Simulation summary

compound, space group, theory, result
orthorhombic Cs2TlMgCl5, "Immm, no. 71", r2SCAN+rVV10, number of electrons in occupied 5p states per Cs atom 6.0; DOS-weighted average of E − E_VBM over occupied Cs 5p states -6.35 eV; number of electrons in occupied 6s states per Tl atom 2.0; DOS-weighted average of E − E_VBM over occupied Tl 6s states -2.87 eV; number of electrons in occupied 6p states per Tl atom 0.6; number of electrons in occupied 3p states per Cl atom 5.7
orthorhombic ScHfSn4, "Amm2, no. 38", r2SCAN meta-GGA, number of electrons in occupied 3d states per Sc atom 2.0; occupied Sc 3d band center relative to the Fermi level -1.73 eV; number of electrons in occupied 5d states per Hf atom 3.2; occupied Hf 5d band center relative to the Fermi level -2.31 eV; number of electrons in occupied 5s states per Sn atom 1.4; occupied Sn 5s band center relative to the Fermi level -7.53 eV
tetragonal Sc12CuIn3, "P4/mmm, no. 123", r2SCAN meta-GGA, number of electrons in occupied 5p states per In atom 2.9; occupied In 5p band center relative to the Fermi level -1.88 eV
orthorhombic MgNi2O4, "Pmmn, no. 59", r2SCAN+U, number of electrons in occupied 3d states per Ni atom 8.1; occupied Ni 3d band center relative to the Fermi level -3.89 eV; number of electrons in occupied 2p states per O atom 5.1; occupied O 2p band center relative to the Fermi level -3.81 eV